DFT results

We ran LDA on Ra2LaBiO6 (C2/m) and found that its volume per atom is 17.0 Å3/atom.

When SrAu2SiSSe3 (P1) is calculated with MACE-MPA-0 (machine-learned potential), the arithmetic mean of the Voigt and Reuss shear moduli is 6.64 GPa, the VRH Young's modulus is 18.01 GPa, the Hill-averaged Poisson ratio is 0.356, the longitudinal sound speed in the polycrystalline material is 2.247 km s⁻¹, the aggregate shear-wave velocity V_S is 1.063 km s⁻¹ and the Debye temperature derived from elastic moduli is 118.0 K.

We ran r²SCAN+rVV10 on TlSiTe3 (C2/m) and found that its volume per atom is 32.3 Å3/atom.

When CaSb2S4 (R-3m) is calculated with r²SCAN+D3(BJ), the harmonic average of the effective mass of holes over crystal directions is 1.258 m₀.

We ran BEEF-vdW on the yttrium hafnium platinum silicide YHfPt4Si2 (P-6m2) and found that its volume per atom is 17.6 Å3/atom.

We ran r2SCAN on ScBiS3 (R3c) and found that its volume per atom is 24.0 Å3/atom.

We ran TM on the lead strontium oxide Pb3SrO4 (Pm-3m) and found that its heat of formation is -1.52 eV/atom.

We ran r2SCAN on NaCl-type indium arsenide ((001) biaxial strain, ε = +1%) and found that its lowest zone-center optical phonon frequency (negative if imaginary) is 98.77 1/cm.

We ran PBEsol on the Rh-Cu-Al compound Rh5CuAl4 (P4/mmm) and found that its volume per atom is 13.0 Å3/atom.

We ran PBEsol+DMFT on ZrV2S4Se2 (P-3m1) (-2.25% biaxial strain in the (0001) plane, other dimensions held) and found that its maximum dynamically screened moment of a d shell in the paramagnetic state is 0.756 μ_B, its largest instantaneous d-shell moment m_inst is 1.931 μ_B and its quasiparticle mass enhancement 1/Z is 1.712.

When the Sr-Y compound Sr2Y (I4/mmm) (using the Sr2Ca cell parameters) is calculated with HSE06, the calculated bandgap energy is 0.00 eV.

We ran LDA on the lithium yttrium telluride LiYTe2 (P3m1) and found that its calculated smallest valence-to-conduction band gap at the same k-point is 1.958 eV.